Computed values

| Formula | Case | Theory | Remark | Result |
|---|---|---|---|---|
| association complex formed by RhCl₃ and BBr₃ in the gas phase before they exchange ligands to yield RhBrCl₂ and BBr₂Cl | spin-zero state | ωB97X-D3(BJ) | - | Rh···Br separation in the additional bonding contact between the reactants 2.63 Å; Mayer bond order for the additional inter-reactant Rh-Br bond 0.37; sum of Hirshfeld atomic charges Σq over the fragment from reactant 1 -0.37 e |
| gas-phase conversion of RhCl₃ to RhBrCl₂ via protonolysis by HBr with release of HCl | - | ωB97X-D3(BJ) | a ground state's spin is unsure | length of the newly formed Rh–Br bond in the first product 2.29 Å; MBO of the newly formed Rh–Br bond in product 1 1.13; Hirshfeld charge q(Rh) in the first product 0.44 e |